a slab model of the antipolar orthorhombic Pbca ZrO2 (100) surface (free-standing, 6 cation layers) (indexed on a 10.1 × 5.3 × 5.1 Å cell, with 1 HF taken up on each face per 27 Å² cell) was studied in HSE06 on r2SCAN+rVV10 geometries (remark: not checked against measurements; the bare film is only metastable; sensitive to the arrangement of H), where its change in ionisation energy from the bare film (from the bulk band edge, mean of both faces) equals 0.61 eV.
a free-standing (112) film of 8 cation layers cut from tetragonal (P42/nmc) HfO2 (indexed on a 3.6 × 3.6 × 5.2 Å cell, with 3 × (O replaced by NH) on each face per 36 Å² cell) was studied in r2SCAN+rVV10 (remark: not checked against measurements; the bare film is only metastable; sensitive to the arrangement of H), where its change in ionisation energy from the bare film (from the bulk band edge, mean of both faces) equals -0.75 eV.